DD-PBE0 on HSE06 geometries gives a nearest-neighbor O(i)–O(i) pair in baddeleyite (ZrO2) (charge +1, spin 1/2, about C1 symmetry, nucleus: O with 1 O at 1.36 Å and 3 Zr at 2.22 to 2.83 Å, part of the defect and with the most spin) a ¹⁷O isotropic hyperfine coupling constant of -41.6 MHz, an A_dip(¹⁷O) (A∥ = A_iso + 2A_dip) of -103 MHz and a N↑ − N↓ in the atom's Voronoi cell of 0.557 electrons.

HSE06 + Boltzmann transport with a constant mean free path predicts that BaPd5 (No. 191) (crystal structure from r2SCAN) (remark: not checked against measurements) has a transverse ordinary magnetoresistance Δρ/ρ0 (three-axis mean, B × mean free path = 100 T·nm) of 2.1 %, a transverse ordinary magnetoresistance Δρ/ρ0 (three-axis mean, B × mean free path = 1000 T·nm) of 45 %, an orbital LMR at B × MFP = 100 T nm (mean of three axes) of 1.1 % and an orbital LMR at B × MFP = 1000 T nm (mean of three axes) of 16 %.

PBEsol gives a single Mo adatom on one layer of pseudomorphic Rh on Ir(111) (remark: not checked against measurements; the added element's arrangement is assumed) a hopping barrier along the easiest diffusion direction of 0.505 eV.

r2SCAN gives LiTaO3 (No. 161) (LiNbO3 structure, under uniaxial tensile stress along [10-11]) (remark: this method missed its lab check; the functionals may not fail in the same way; in r2SCAN an instability sets in before the peak) a tensile σ_ideal (first true-stress peak) of 15.8 GPa and an ideal strength normalized by Young's modulus of 0.066.

rev-vdW-DF2 gives atomic H adsorbed on Co/Si-terminated CoSi(100) precovered with 3.8 CO per nm² (1.56 nm² surface supercell) (remark: this method missed its lab check on clean surfaces; the clean surface's cell may differ in width) a coverage-induced change in adsorption energy from the clean surface (positive if weaker) of 0.04 eV.

scalar-relativistic r2SCAN predicts that an isolated neutral Mo–Ba atom pair (spin treatment: unrestricted, state: lowest found) has a ⟨S²⟩ at 1.4 Å of 2.00, a ⟨S²⟩ at 1.5 Å of 1.01, a ⟨S²⟩ at 1.6 Å of 1.00, a ⟨S²⟩ at 1.8 Å of 1.01, a ⟨S²⟩ at 2 Å of 1.01 and a ⟨S²⟩ at 2.2 Å of 6.03.

r2SCAN predicts that H_i defect in amorphous In-Sn oxide, cation ratio In:Sn = 9:1 (q = -1, hydroxyl with O–Sn = 2.16 Å and O–In = 2.25 Å, next O at 2.28 Å from H) (remark: a learned potential made the glass; this method's wavenumbers just missed their lab check) has an O-H stretching vibration wavenumber without anharmonic correction of 3663 1/cm, a R_O-H of 0.970 angstrom and a Bader net charge on hydrogen of 0.57 e.

r2SCAN+rVV10//rev-vdW-DF2 predicts that the (10-10) surface of Ti5Si3 (No. 193) (outer planes as cut: Ti2/Ti2/Si2/Si2 at depths of 0.0/0.5/0.9/2.3 Å) (remark: not checked against measurements) has a work function of 3.74 eV. Experimentally, Ti5Si3 (P63/mcm) has a work function of 3.71 eV.

rev-vdW-DF2 predicts that CH3CHOH on Rh(111) has a net Bader charge of the adsorbate of -0.05 e, a ΔWF on adsorption, 1.01 nm² per adsorbate of -0.65 eV and a harmonic ν_max of the adsorbate of 3492 1/cm.

r2SCAN gives the H(i) defect in cubic Y2O3 (q = +1, point group C1) a d(H–O) at the defect of 0.990 angstrom, a d(H···O) from the defect H to the closest acceptor it faces of 1.899 angstrom and a total spin magnetic moment of 0 μB.

scalar-relativistic r2SCAN gives an isolated neutral Kr–La atom pair (interaction energy as a fraction of the bare internuclear repulsion, lowest state identified) (remark: not checked against measurements; r2SCAN's free La atom has a configuration that isn't the lowest in CCSD(T)) a ratio of the interatomic potential to the unscreened nuclear Coulomb repulsion at 1.1 Å of 0.00656, a ratio of the interatomic potential to the unscreened nuclear Coulomb repulsion at 1.2 Å of 0.00503, a ratio of the interatomic potential to the unscreened nuclear Coulomb repulsion at 1.3 Å of 0.00383, a ratio of the interatomic potential to the unscreened nuclear Coulomb repulsion at 1.4 Å of 0.00291, a ratio of the interatomic potential to the unscreened nuclear Coulomb repulsion at 1.5 Å of 0.00220 and a ratio of the interatomic potential to the unscreened nuclear Coulomb repulsion at 1.6 Å of 0.00168.

r2SCAN with semicore states gives an O atom (bonded to 1 In, 1 Ga and 1 Zn at 1.81 to 2.11 Å) (the lower in coupling of 2 such) in In-Ga-Zn oxide (amorphous, 1:3:2 metal atomic ratio) (defect-free, melt-quenched sample 7) (remark: such values missed their lab check; a learned potential made the glass) a C_Q (e²qQ/h) of ¹⁷O of 5.30 MHz.